We ran r2SCAN-D4//ωB97X-D3(BJ) on the gas-phase reaction Al(CH3CH(CH3)O)(CH3)2 + Si(OH)3(Si(OH)3) → Al(CH3CH(CH3)O)(Si(OH)3)(CH3) + Si(OH)3(CH3) (second reactant: a molecular model of an oxygen vacancy, which is an Si-Si bond; surface modeled: silica) (remark: not checked against measurements; another of the model's groups binds in the highest saddle, which may lie too low; a lower saddle may exist) and found that its enthalpy of the singlet transition state for step 2 of 2 relative to the separated reactants at 298 K is -33.1 kJ mol⁻¹. When the reaction OH* + MeSO3H → O3SMe* + H2O (surface group's replacement) on hydroxylated (111) surface of MgO with 13.1 bridging OH nm⁻² (surface supercell of 0.91 nm²) is calculated with rev-vdW-DF2//r2SCAN+rVV10 (remark: not checked against measurements; a higher saddle may lie on the way; a lower path may exist; the saddle covers only a later part of the step; the saddle covers only part of the step; the saddle may be that of another motion), the E$_{rev}$‡, largest minimum-to-saddle rise is 0.84 eV. We ran r2SCAN+rVV10 on the reaction Al* + 3 F* + iPrOH(g) → Al vacancy + AlF2(OiPr)(g) + HF(g) at a top Al atom (originally bonded to 6 F) on alpha-AlF$_3$ (01-12), 6-fold coordinated site (cell area 1.92 nm²) (remark: this method missed its lab check on which materials etch) and found that its overall reaction energy per removed atom is 6.23 eV. When the etch step (*N)2(*NH)SiF + HF(g) → (*N)2SiF2···*NH2 (HF adding across the Si-N back bond (to *NH)) on OH/NH-terminated β-Si$_3$N$_4$(0001) (6.0 OH/nm², 6.0 NH/nm²) (in-plane cell area of 1.50 nm²) is calculated with rev-vdW-DF2//r2SCAN+rVV10 (remark: r2SCAN+rVV10 missed its lab check on barriers; the surface is metastable, as it has a lower form), the activation barrier relative to the adsorbed reactants is 1.27 eV. We ran r2SCAN ΔSCF on r2SCAN+rVV10 geometries on a surface O atom (bonded to H and Zn, and to Zn of the adsorbate; 0.7 Å above the adsorbate-free surface's top heavy atom) beside the adsorbed product of the step O-ZnEt* + OH → O-Zn(OH)* + Et (earlier: ZnEt2 binds at O-H and loses Et as C2H6) on ZnO(0001) (wurtzite, hydroxylated, 5.6 bridging OH/nm²) (surface concentration Γ = 0.92 nm⁻²) (remark: its lab check passed, but had no case like this; the slab has an unscreened polarization field; the slab's own field lowers the top's lines by roughly 0.2 eV against the substrate's; the product may have lower forms) and found that its O 1s binding energy (referenced to the vacuum level of the adsorbate-free surface, calibrated to one measured line) is 535.21 eV, its O 1s binding energy shift relative to the substrate peak is 1.93 eV and its O 1s initial-state shift vs. the substrate line is 0.76 eV. When a C atom (bonded to 3 H and Al) of intact adsorbed AlMeCl2 on clean Si-Co-Si trilayer-terminated CoSi$_2$(111) (surface concentration Γ = 0.91 nm⁻²) is calculated with r2SCAN ΔSCF on r2SCAN+rVV10 geometries (remark: not checked against measurements; at best metastable, as a reacted form is lower), the core-level C 1s binding-energy shift (relative to C bonded to 3 H and Al in gaseous AlMeCl2, after adding the adsorbate-free surface's work function) is -2.05 eV, the initial-state part of the C 1s shift (relative to C bonded to 3 H and Al in gaseous AlMeCl2, after adding the adsorbate-free surface's work function) is -0.14 eV and the final-state (screening) part of the C 1s shift (relative to C bonded to 3 H and Al in gaseous AlMeCl2, after adding the adsorbate-free surface's work function) is -1.91 eV. When NH$_2$ adsorbed on a Ru(10-15) slab already carrying 1.2 chd per nm² (1.69 nm² cell, chd: 1,3-cyclohexadiene) is calculated with rev-vdW-DF2 (remark: this method missed its lab check on clean surfaces; the clean surface's cell may differ in width), the adsorption energy difference from the bare surface (positive if weaker) is 0.17 eV. We ran HISS on defect complex of Mg_Ga and H near the interface of amorphous SiO$_2$ on amorphous InGaZnO$_4$ (z = 2.7 Å into amorphous InGaZnO$_4$, with z = 0 at interface 1) (remark: one site in one model; a metastable level in HSE06; the glass itself may hold the carrier; the same calculation in HSE06 missed its lab check) and found that its ε(+1/0) − E$_{VBM}$, a-InGaZnO$_4$ is 0.78 eV. We ran ωB97M-V//ωB97X-D3(BJ) on the gas-phase dissociative ionization e⁻ + SeH(hmds) → Se(hmds) + H⁺ + 2 e⁻ (hmds: bis(trimethylsilyl)amido) (remark: not checked against measurements) and found that its thermochemical threshold E$_{th}$(0 K) is 16.25 eV. We ran RPBE//rev-vdW-DF2 on Al(C2H5)2(dmap) adsorbed on Al/Cu-terminated θ-CuAl2(101) (dmap: 1-dimethylamino-2-propoxide) (remark: the same calculation in rev-vdW-DF2 missed its lab check) and found that its adsorbate binding energy (negative = attractive) is 0.05 eV and its ΔE$_f$ (vs. Al(s), CH$_4$(g), H$_2$O(g), NH$_3$(g), H$_2$(g)) is 7.82 eV. When the reaction O-H* + Ga(NEt2)3 → O-Ga(NEt2)2* + HNEt2 (first ligand exchange) on hydroxyl-terminated β-Ga$_2$O$_3$(010), 5.8 terminal OH and 5.8 bridging OH per nm² (surface supercell of 1.37 nm²) is calculated with RPBE//r2SCAN+rVV10 (remark: r2SCAN+rVV10 missed its lab check on barriers; other bonds change too; the path ends above the lowest product, and the step's own rise may be far lower), the overall reaction barrier, maximum energy rise from any state to a subsequent state, including product desorption is 0.95 eV. When interstitial Si in Ge4SeS3 [P-1] (an ordered alloy) is calculated with HSE06 (remark: a charge may not be stable; a lower state may be missing; a further charge may be stable; this method missed its lab check), the upper limit of the stable charge-state range is 4 e. When the V$_{Si}$–B$_{C}$ complex in 4H-SiC [P6$_3$mc] (hk pair with h on the Si sublattice and k on the C sublattice, net magnetic moment 2 μB when the charge is -1 and 1 μB when it is -2) is calculated with DD-r2SCAN (remark: the same atoms are lower as another defect; such values missed their lab check), the vertical optical emission energy, conduction band to defect, charge -1 before capture is 0.58 eV, the vertical photoionization energy for electron emission from charge state -2 is 1.31 eV, the vertical emission energy for radiative hole capture at charge state -2 is 2.19 eV and the optical ionization energy (vertical) for hole detrapping from charge -1 is 2.92 eV. When an O atom (bonded to 2 In and 2 Zn; 2.97 Å from the defect) at an O vacancy (charge 0; the missing O was bonded to 2 In and 2 Zn; nearest metals Zn at 1.7 Å, In at 2.1 Å, In at 2.1 Å, Zn at 2.7 Å and Zn at 3.3 Å) in amorphous In-Zn-O with In:Zn = 1:2 is calculated with LAK on r2SCAN geometries (remark: such values missed their lab check; a learned potential made the glass; it may ionize in a larger cell), the C_Q (e²qQ/h) of ¹⁷O is 2.26 MHz. When Br transfer to the surface (NbBr$_5$* → NbBr$_4$* + Br*) on the Si-terminated NbSi$_2$(10-12) slab with a preadsorbed Nb layer of 16.9 atoms nm⁻² (A = 1.53 nm²) is calculated with r2SCAN+rVV10//rev-vdW-DF2 (remark: the same calculation in rev-vdW-DF2 missed its lab check on clean surfaces' barriers; the surface itself rearranges; counts from the reactant's rearranged layer; the layer is metastable; only an estimate, as no saddle converged; the top lies below the separated reactants or products), the apparent activation barrier, referenced to the gas-phase reactant is -7.41 eV. We ran r2SCAN+rVV10 on ZrS$_2$ [P-3m1] (1T, shear along [-1100] on (0001), with the other stress components fully relaxed) (remark: the indices depend on the axes' setting, which may be turned 180° about c from the usual one) and found that its E$_{strain}$ at shear strain γ = 17.5% is 16.1 meV atom⁻¹. When an SnS-type monolayer of SiGeTe2 (Si and Te above, Ge and Te below) (uniform polarization reversal at fixed lattice) is calculated with HSE06 on r2SCAN+rVV10 geometries (remark: not checked against measurements; not at this method's own saddle), the energy barrier for polarization reversal is 113.48 meV per 4-atom cell. When an O atom (bonded to 1 In and 2 Ga; to 1 In and 3 Ga without the defect; 1.57 Å from the defect) at an O vacancy (charge +2; the missing O was bonded to 3 Ga; nearest metals Ga at 2.2 Å, Ga at 2.2 Å, Ga at 2.8 Å, Ga at 2.9 Å and Ga at 3.5 Å) in amorphous In-Ga-O with In:Ga = 1:1 is calculated with r2SCAN (remark: not checked against measurements; a learned potential made the glass; without the cell's charged background, about 0.2 eV higher per unit of positive charge; with the core hole its sign may differ), the initial-state O 1s core-level shift (CLS) from the mean O binding energy in the defect-free film is 1.18 eV and the change in the atom's initial-state O 1s binding energy on introducing the defect is 0.55 eV. We ran transition-state theory on r2SCAN+rVV10 on the ligand transfer F* + GeCl4 → Cl* + GeFCl3, which hands Cl to a top Zn atom (originally bonded to 5 F) on ZnF$_2$(110) surface (cell area 1.65 nm²) (remark: this method missed its lab check on barriers; the products lie above the transition state) and found that its log10(rate/s⁻¹) per free site, from the gas at 1 Torr and 150 °C is 3.7, its log10(rate/s⁻¹) per free site, from the gas at 1 Torr and 250 °C is 3.1, its log10(rate/s⁻¹) per free site, from the gas at 1 Torr and 350 °C is 2.8, its log10 of the kinetic constant in s⁻¹ for the adsorbed molecule passing over the barrier at 150 °C is 5.5, its log10 of the kinetic constant in s⁻¹ for the adsorbed molecule passing over the barrier at 250 °C is 6.7 and its log10 of the kinetic constant in s⁻¹ for the adsorbed molecule passing over the barrier at 350 °C is 7.6. When Ag$_{Hf}$ in ordered Hf$_{0.5}$Zr$_{0.5}$O$_2$ [Pc] (total magnetic moment 2 μB for q = +1 and 1 μB for q = 0, metastable configuration at q = 0) is calculated with r2SCAN (remark: the same atoms are lower as another defect; the spin is unsure; one charge would lose its carrier to a band; the host also self-traps holes; such energies were too low in their lab check), the optical ionization energy (vertical) for hole detrapping from charge +1 is 0.72 eV. When the reaction MoH2Cp2* + O* → MoH2(cyclo[CCHCHCHCH])(Cp)* + OH* on Mo(110) precovered with 6.8 O per nm² (1.75 nm² cell) is calculated with harmonic transition-state theory on optB88-vdW//rev-vdW-DF2 (remark: the same calculation in rev-vdW-DF2 missed its lab check on clean surfaces' barriers; an adsorbate's ring lies on the surface, and has nearly left its metal; may be too fast, as any rise to the separated fragments isn't counted), the common logarithm of the rate constant of the forward reaction in s⁻¹ per site, at 200 °C and unit coverages is -2.8, the common logarithm of the rate constant of the forward reaction in s⁻¹ per site, at 300 °C and unit coverages is 0.0 and the common logarithm of the rate constant of the forward reaction in s⁻¹ per site, at 400 °C and unit coverages is 1.9. We ran HSE06 on Zn$_{C}$ in cubic diamond (C) (overall spin moment 1 μB when the defect charge is -1, 0 μB when it is -2) (remark: such values missed their lab check) and found that its PL FWHM (0 K, electron capture, initial charge -1) is 0.23 eV and its emission linewidth at 0 K for hole capture by the -2 charge state is 0.22 eV. When interstitial Na near the interface of SiO2 on Si3N4 (4.4 Å into the amorphous Si3N4 from interface 2, bonded to 4 N at charge +1, bonded to 4 N at charge -1) is calculated with r2SCAN (remark: one site in one model; the same calculation in HSE06 missed its lab check), the ε(+1/-1) − E$_{VBM}$, a-Si$_3$N$_4$ is 1.57 eV. When the reaction Al(C2H5)3* → Al(C2H5)2* + C2H5* on Al/Rh-terminated RhAl(110) precovered with 9.9 F per nm² (1.01 nm² cell) is calculated with r2SCAN+rVV10//rev-vdW-DF2 (remark: the same calculation in rev-vdW-DF2 missed its lab check on clean surfaces' barriers; the layer has a lower arrangement that the search missed; the surface itself rearranges; counts from the reactant's rearranged layer; the top may be too high, as its layer is in a higher form than the reactant's; the search may have missed a lower arrangement of the layer; may include a further rebuilding of the surface; any barrier to entering the layer is left out), the apparent activation barrier, referenced to the gas-phase reactant is -2.46 eV. When a Ge dangling bond (backed by two O and one Ge) with B in place of the Ge near the interface of GeO2 on Ge(001) (model 2) (1.2 Å into the amorphous GeO2 from interface 1) is calculated with HSE06 (remark: one site in one model), the M$_{tot}$ (spin) for charge state 0 is 0.00 μ_B, the d(B–O), shortest bond of the B atom, q = 0 is 1.334 Å and the IAO partial charge on B (charge state 0) is 0.40 e. When the band of the O-H stretch of OH bonded to Ga and Mo (one mode per cell) at the reacting site before the step O-H* + O-MoO2Cl* → (O)2MoO2* + HCl (earlier: MoO2Cl2 binds at O-H and loses Cl as HCl) on amorphous InGaZnO4 with 6.9 OH per nm² (1.2 nm² cell) is calculated with rev-vdW-DF2 (remark: one small patch, and a learned potential made the glass), the average length of the stretching bonds is 0.973 Å. When polar orthorhombic (Pca21) ZrO$_2$ with La on 6.25% of the cation sites and compensating vacancies on 1.56% of the O sites (Zr$_{30}$La$_2$O$_{63}$ SQS supercell, one configuration, matched to the polar phase's (111) plane at 0% biaxial strain, own lowest-energy orientation) is calculated with LDA (remark: not checked against measurements), the minimum pseudocubic lattice parameter is 5.042 Å, the intermediate-length cell edge in the pseudocubic setting is 5.082 Å and the longest pseudocubic axis is 5.235 Å. We ran r2SCAN+rVV10 on the etch step (*Si)2(*SiCl)CCl + Cl(g) → (*Si)(*SiCl)CCl2 + *Si• (Cl• breaking the C-Si back bond, from the C side; C in place of the reacting Si atom) on Si(100)-(2×1), with one Cl on each dimer atom (1.18 nm² cell) (remark: not checked against measurements; other bonds change too; without the halogen atom's spin-orbit coupling) and found that its reaction energy with the separated reactants as the zero of energy is -1.40 eV. We ran LAK on r2SCAN geometries on a Zn atom (bonded to 5 O; 2.71 Å from the defect) at interstitial H (charge +1; as a hydroxyl; nearest metals In at 2.6 Å, In at 2.6 Å, Zn at 2.7 Å, In at 2.8 Å and In at 3.3 Å) in amorphous multicomponent oxide with In, Ga and Zn cations in a mole ratio of 10:1:1 (remark: such values missed their lab check; a learned potential made the glass) and found that its ⁶⁷Zn NQCC (C_Q) is -19.8 MHz. When one adsorbed Pd atom on an Cu(110) substrate is calculated with transition-state theory on RPBE with r2SCAN+rVV10's prefactor (remark: the same calculation in r2SCAN+rVV10 missed its lab check on barriers; the prefactor is assumed, and may be tenfold off), the exchange frequency per pathway with a surface atom at 25 °C is 1.7e+06 s⁻¹, the exchange frequency per pathway with a surface atom at 100 °C is 2.8e+07 s⁻¹, the exchange frequency per pathway with a surface atom at 250 °C is 7e+08 s⁻¹ and the exchange frequency per pathway with a surface atom at 400 °C is 4.1e+09 s⁻¹. We ran ωB97M-V//ωB97X-D3(BJ) on gaseous Ti(CH2tBu)Cl3 (name: trichloro(neopentyl)titanium) (remark: the ion is at best metastable) and found that its cation relaxation energy (E$_{relaxed}$ − E$_{neutral}$ geometry) is -0.76 eV. When a freestanding ZrO$_2$ membrane with (100) faces and 6 cation layers, derived from the polar oIII polymorph (Pca2_1) (1 Ca_Zr (top cation layer) + 1 V_O per 1×2 cell, cell area 51 Å², clean slab, polar axis ∥ [001]) is calculated with LDA on r2SCAN+rVV10 geometries (remark: the same calculation in r2SCAN+rVV10 missed its lab check; the doped film is only metastable; the doped film is only metastable with the dopants in the middle; includes a rearrangement of a face with the dopants in the middle), the segregation energy per Ca atom from the film center, negative if favored is -1.363 eV per Ca.